Calculated properties

Task: estimate the PBEsol + non-self-consistent spin-orbit coupling on rescaled r2SCAN geometries result for a freestanding 1.11-nm-thick (0001)-oriented thin film of molybdenum phosphide (MoP) [P6̄m2] (thickness 7 atomic layers, two Mo-terminated surfaces, plus an ordered top-side H adlayer, areal density 5.5 at./nm², T = 300 K, I ∥ [112̄0]) (remark: not checked against measurements).
Answer: width-normalized ballistic conductance at ΔE_F = -0.2 eV 9.40 G₀/nm, width-normalized ballistic conductance at ΔE_F = -0.1 eV 9.70 G₀/nm, width-normalized ballistic conductance at ΔE_F = +0.1 eV 8.13 G₀/nm and width-normalized ballistic conductance at ΔE_F = +0.2 eV 7.03 G₀/nm

Task: estimate the PBEsol on rescaled r2SCAN geometries result for a freestanding 1.24-nm-thick (100)-oriented thin film of cobalt disilicide (CoSi₂) [Fm3̄m] (thickness 9 atomic layers, two Si-terminated surfaces, T = 300 K, I ∥ [011]) (remark: not checked against measurements).
Answer: width-normalized ballistic conductance at ΔE_F = -0.2 eV 14.0 G₀/nm, width-normalized ballistic conductance at ΔE_F = -0.1 eV 14.2 G₀/nm, width-normalized ballistic conductance at ΔE_F = +0.1 eV 12.5 G₀/nm and width-normalized ballistic conductance at ΔE_F = +0.2 eV 11.7 G₀/nm

Task: estimate the r²SCAN result for a freestanding 1.19-nm-thick (111)-oriented thin film of tungsten (W) [Im3̄m] (13 monolayers, 300 K, transport along [12̄1]) (remark: not checked against measurements).
Answer: width-normalized ballistic conductance at ΔE_F = -0.2 eV 7.06 G₀/nm, width-normalized ballistic conductance at ΔE_F = -0.1 eV 6.81 G₀/nm, width-normalized ballistic conductance at ΔE_F = +0.1 eV 6.85 G₀/nm and width-normalized ballistic conductance at ΔE_F = +0.2 eV 5.78 G₀/nm

Q: What does PBEsol on rescaled r2SCAN geometries give for a free-standing 0.62 nm thick (110) film of RuSi [Pm-3m] (3 atomic layers, 300 K, current along [001]) (remark: not checked against measurements)?
A: The width-normalized ballistic conductance at ΔE_F = -0.2 eV is 8.13 G₀/nm, the width-normalized ballistic conductance at ΔE_F = -0.1 eV is 8.12 G₀/nm, the width-normalized ballistic conductance at ΔE_F = +0.1 eV is 8.00 G₀/nm and the width-normalized ballistic conductance at ΔE_F = +0.2 eV is 7.65 G₀/nm.

Q: What does RPBE on rescaled r2SCAN geometries give for a free-standing 0.68 nm thick (110) film of MoSi2 [I4/mmm] (3 atomic layers, with 5.6 F atoms/nm² adsorbed in an ordered layer on the top face, 300 K, current along [1-10]) (remark: not checked against measurements)?
A: The width-normalized ballistic conductance is 4.30 G₀/nm, the conductance per unit cross-section in the ballistic limit is 0.486 ×10¹⁵ S/m², the Sharvin conductance per unit area relative to the bulk value is 4.20, the ratio of electrical conductivity to that of the bulk for a common constant relaxation time is 2.76 and the ballistic conductance ratio G/G_clean (same crystallographic direction) is 0.772.

Task: estimate the PBEsol + non-self-consistent spin-orbit coupling on rescaled r2SCAN geometries result for a free-standing 1.06 nm thick (110) film of IrAl [Pm-3m] (5 atomic layers, with 7.9 N atoms/nm² adsorbed in an ordered layer on the top face, 300 K, current along [001]) (remark: not checked against measurements).
Answer: width-normalized ballistic conductance at ΔE_F = -0.2 eV 10.6 G₀/nm, width-normalized ballistic conductance at ΔE_F = -0.1 eV 9.97 G₀/nm, width-normalized ballistic conductance at ΔE_F = +0.1 eV 8.45 G₀/nm and width-normalized ballistic conductance at ΔE_F = +0.2 eV 8.33 G₀/nm

Task: estimate the r²SCAN result for a free-standing 0.83 nm thick (010) film of NiSi [Pnma] (5 atomic layers, 300 K, current along [100]) (remark: not checked against measurements).
Answer: width-normalized ballistic conductance at ΔE_F = -0.2 eV 5.39 G₀/nm, width-normalized ballistic conductance at ΔE_F = -0.1 eV 5.34 G₀/nm, width-normalized ballistic conductance at ΔE_F = +0.1 eV 6.09 G₀/nm and width-normalized ballistic conductance at ΔE_F = +0.2 eV 6.78 G₀/nm

Task: estimate the PBEsol on rescaled r2SCAN geometries result for a freestanding 1.11-nm-thick (111)-oriented thin film of iridium (Ir) [Fm3̄m] (thickness: 5 atomic layers, top-side adsorbate: ordered Cl at 7.8 atoms/nm², temperature: 300 K, transport direction: [12̄1]) (remark: not checked against measurements; the adsorbed atoms are so close that they probably repel and overlap).
Answer: width-normalized ballistic conductance at ΔE_F = -0.2 eV 21.9 G₀/nm, width-normalized ballistic conductance at ΔE_F = -0.1 eV 22.6 G₀/nm, width-normalized ballistic conductance at ΔE_F = +0.1 eV 20.4 G₀/nm and width-normalized ballistic conductance at ΔE_F = +0.2 eV 21.1 G₀/nm

Q: What does PBEsol on rescaled r2SCAN geometries give for a freestanding 1.17-nm-thick (110)-oriented thin film of tantalum (Ta) [Im3̄m] (thickness: 5 atomic layers, top-side adsorbate: ordered Cl at 6.5 atoms/nm², temperature: 300 K, transport direction: [11̄1̄]) (remark: not checked against measurements)?
A: The width-normalized ballistic conductance at ΔE_F = -0.2 eV is 17.6 G₀/nm, the width-normalized ballistic conductance at ΔE_F = -0.1 eV is 17.2 G₀/nm, the width-normalized ballistic conductance at ΔE_F = +0.1 eV is 16.0 G₀/nm and the width-normalized ballistic conductance at ΔE_F = +0.2 eV is 15.4 G₀/nm.

Task: estimate the r²SCAN result for a freestanding 3.1-nm-thick (111)-oriented thin film of copper (Cu) [Fm3̄m] (thickness: 15 atomic layers, top-side adsorbate: ordered H at 9 atoms/nm², temperature: 300 K, transport direction: [12̄1]) (remark: not checked against measurements).
Answer: width-normalized ballistic conductance at ΔE_F = -0.2 eV 36.9 G₀/nm, width-normalized ballistic conductance at ΔE_F = -0.1 eV 36.2 G₀/nm, width-normalized ballistic conductance at ΔE_F = +0.1 eV 34.8 G₀/nm and width-normalized ballistic conductance at ΔE_F = +0.2 eV 34.1 G₀/nm

Task: estimate the GGA-PBEsol result for a freestanding 1.2-nm-thick (110)-oriented thin film of cobalt aluminide (CoAl) [Pm3̄m] (thickness: 6 atomic layers, top-side adsorbate: ordered F at 8.9 atoms/nm², temperature: 300 K, transport direction: [11̄0]) (remark: not checked against measurements).
Answer: width-normalized ballistic conductance 5.36 G₀/nm, conductance per unit cross-section in the ballistic limit 0.347 ×10¹⁵ S/m², Sharvin conductance per unit area relative to the bulk value 0.795, ratio of electrical conductivity to that of the bulk for a common constant relaxation time 0.468 and ballistic conductance ratio G/G_clean (same crystallographic direction) 0.820

Task: estimate the GGA-PBEsol result for a free-standing 1.76 nm thick (100) film of Pt [Fm-3m] (9 atomic layers, 300 K, current along [001]) (remark: not checked against measurements).
Answer: width-normalized ballistic conductance at ΔE_F = -0.2 eV 41.0 G₀/nm, width-normalized ballistic conductance at ΔE_F = -0.1 eV 39.7 G₀/nm, width-normalized ballistic conductance at ΔE_F = +0.1 eV 33.0 G₀/nm and width-normalized ballistic conductance at ΔE_F = +0.2 eV 29.5 G₀/nm

Task: estimate the PBEsol on rescaled r2SCAN geometries result for a freestanding 2.35-nm-thick (0001)-oriented thin film of ruthenium (Ru) [P6₃/mmc] (11 monolayers, 300 K, transport along [11̄00]) (remark: not checked against measurements).
Answer: width-normalized ballistic conductance at ΔE_F = -0.2 eV 44.2 G₀/nm, width-normalized ballistic conductance at ΔE_F = -0.1 eV 44.0 G₀/nm, width-normalized ballistic conductance at ΔE_F = +0.1 eV 47.8 G₀/nm and width-normalized ballistic conductance at ΔE_F = +0.2 eV 47.9 G₀/nm

Q: What does PBEsol + non-self-consistent spin-orbit coupling on rescaled r2SCAN geometries give for a freestanding 0.89-nm-thick (110)-oriented thin film of molybdenum (Mo) [Im3̄m] (4 monolayers, 300 K, transport along [11̄1̄]) (remark: not checked against measurements)?
A: The width-normalized ballistic conductance at ΔE_F = -0.2 eV is 17.9 G₀/nm, the width-normalized ballistic conductance at ΔE_F = -0.1 eV is 18.2 G₀/nm, the width-normalized ballistic conductance at ΔE_F = +0.1 eV is 20.1 G₀/nm and the width-normalized ballistic conductance at ΔE_F = +0.2 eV is 21.0 G₀/nm.

Task: estimate the r²SCAN result for a freestanding 0.72-nm-thick (110)-oriented thin film of scandium trialuminide (Al₃Sc) [Pm3̄m] (thickness 5 atomic layers, two Al-terminated surfaces, plus an ordered top-side F adlayer, areal density 4.2 at./nm², T = 300 K, I ∥ [11̄0]) (remark: not checked against measurements).
Answer: width-normalized ballistic conductance at ΔE_F = -0.2 eV 5.78 G₀/nm, width-normalized ballistic conductance at ΔE_F = -0.1 eV 5.70 G₀/nm, width-normalized ballistic conductance at ΔE_F = +0.1 eV 4.67 G₀/nm and width-normalized ballistic conductance at ΔE_F = +0.2 eV 3.85 G₀/nm

Task: estimate the PBEsol on rescaled r2SCAN geometries result for a free-standing 0.63 nm thick (110) film of RuAl [Pm-3m] (3 atomic layers, with 7.9 N atoms/nm² adsorbed in an ordered layer on the top face, 300 K, current along [1-10]) (remark: not checked against measurements).
Answer: width-normalized ballistic conductance at ΔE_F = -0.2 eV 4.29 G₀/nm, width-normalized ballistic conductance at ΔE_F = -0.1 eV 4.11 G₀/nm, width-normalized ballistic conductance at ΔE_F = +0.1 eV 3.16 G₀/nm and width-normalized ballistic conductance at ΔE_F = +0.2 eV 3.53 G₀/nm

Q: What does PBEsol + non-self-consistent spin-orbit coupling on rescaled r2SCAN geometries give for a freestanding 1.33-nm-thick (100)-oriented thin film of rhodium (Rh) [Fm3̄m] (7 monolayers, 300 K, transport along [011]) (remark: not checked against measurements)?
A: The width-normalized ballistic conductance is 28.9 G₀/nm, the conductance per unit cross-section in the ballistic limit is 1.69 ×10¹⁵ S/m², the Sharvin conductance per unit area relative to the bulk value is 0.740 and the ratio of electrical conductivity to that of the bulk for a common constant relaxation time is 0.578.

Q: What does RPBE on rescaled r2SCAN geometries give for a freestanding 1.07-nm-thick (111)-oriented thin film of nickel monoaluminide (NiAl) [Pm3̄m] (thickness 13 atomic layers, two Al-terminated surfaces, plus an ordered top-side F adlayer, areal density 7.1 at./nm², T = 300 K, I ∥ [101̄]) (remark: not checked against measurements)?
A: The width-normalized ballistic conductance is 9.19 G₀/nm, the conductance per unit cross-section in the ballistic limit is 0.651 ×10¹⁵ S/m², the Sharvin conductance per unit area relative to the bulk value is 0.653, the ratio of electrical conductivity to that of the bulk for a common constant relaxation time is 0.552 and the ballistic conductance ratio G/G_clean (same crystallographic direction) is 0.929.

Task: estimate the PBEsol on rescaled r2SCAN geometries result for a freestanding 0.66-nm-thick (100)-oriented thin film of cobalt monosilicide (CoSi) [P2₁3] (12 atomic planes, top and bottom Co/Si-terminated and truncated 0.87 Å above the next Co/Si plane, ordered F adatoms on the top face at a coverage of 5.2 nm⁻², 300 K, in-plane transport along the better-conducting <100> axis) (remark: not checked against measurements; functionals differ widely on its moments).
Answer: width-normalized ballistic conductance at ΔE_F = -0.2 eV 2.02 G₀/nm, width-normalized ballistic conductance at ΔE_F = -0.1 eV 2.00 G₀/nm, width-normalized ballistic conductance at ΔE_F = +0.1 eV 3.69 G₀/nm and width-normalized ballistic conductance at ΔE_F = +0.2 eV 3.94 G₀/nm

Task: estimate the PBEsol + non-self-consistent spin-orbit coupling on rescaled r2SCAN geometries result for a free-standing 0.44 nm thick (110) film of Ag [Fm-3m] (3 atomic layers, 300 K, current along [001]) (remark: not checked against measurements).
Answer: width-normalized ballistic conductance 5.23 G₀/nm, conductance per unit cross-section in the ballistic limit 0.944 ×10¹⁵ S/m², Sharvin conductance per unit area relative to the bulk value 1.08 and ratio of electrical conductivity to that of the bulk for a common constant relaxation time 0.935